First-principles data

Calculations on Ba3CaSbTe2Cl (Immm) with r2SCAN+D4 (remark: doubtful: it includes the strain energy of another functional's geometry) yield a formation energy of -1.93 eV/atom. With PBEsol, we obtain for wurtzite ZnS a mean electronic relative permittivity of 6.029, a long-wavelength refractive index (mean over directions) of 2.455 and a birefringence (extraordinary less ordinary index) of 0.026. Experiment gives ZnS (phase not stated) an electronic permittivity of 5.13. Experiment gives ZnS (wurtzite, P63mc) a size of the birefringence of 0.02. Experiment gives ZnS (zincblende, F-43m) a refractive index of 2.37 (average index). With r²SCAN, we obtain for CdZnCa2Ba2S6 (Amm2, No. 38) a volume of 25.4 Å³/atom. Calculations on MoF3 (R-3c, No. 167) with HSE06 (remark: not the ground state) yield a lattice constant a of 5.371 Å, a lattice constant c of 14.26 Å, a density of 4.277 g/cm³ and a mean distance to the nearest neighbour of 2.052 Å. As measured, it has a = 5.208 Å (VF3 type, rhombohedral, powder, Debye-Scherrer X-ray diffraction) and a density of 4.64 g/cm³ (VF3 type, rhombohedral, powder, directly observed density, not X-ray). With HSE06, we obtain for Zn5MgS3Se3 (P3m1, No. 156) a computed band gap of 2.62 eV. Calculations on BeHgMg2Te4 (R3m) with LDA yield a volume of 29.8 Å³/atom. With PBEsol, we obtain for ReAuO4 (I-4, No. 82) a density of 6.266 g/cm³, a mean distance to the nearest neighbour of 1.838 Å, a lattice constant a of 4.692 Å, a lattice constant c of 10.77 Å and a mean distance from the Au site to its 4 nearest neighbours of 2.230 Å. With PET-OMAD-S+D3(BJ) (machine-learned potential), we obtain for InGaAl2Sb4 (P-4m2) (at 3 GPa) a volume of 27.8 Å³/atom. Calculations on Ga2HgS2Se2 (C2, No. 5) ([100]–[010] shear strain: +3%) with r²SCAN yield a mean distance to the nearest neighbour of 2.367 Å, a shortest distance from Se to its first shell of neighbours of 2.403 Å and a longest distance from Se to its first shell of neighbours of 2.663 Å. Calculations on Ni2Si3 (P63/mmc) with PBEsol+DMFT yield a largest lasting moment of a d shell in the paramagnet of 0.000 μB, a largest instantaneous moment of a d shell of 0.970 μB and a mass enhancement of the quasiparticles of 1.076. Calculations on InY3Mg2 (P-3m1, No. 164) with PBEsol yield an elastic constant C33 of 120.0 GPa, an elastic constant C44 of 25.71 GPa, a Poisson's ratio (Hill average) of 0.261, a longitudinal speed of sound in a polycrystal of 4.456 km/s, a transverse speed of sound in a polycrystal of 2.534 km/s and an elastic Debye temperature of 283.0 K. Calculations on TiAu2F6 (P-31m, No. 162) (keeping the Ag2TiF6 lattice) with HSE06 yield a computed band gap of 2.37 eV.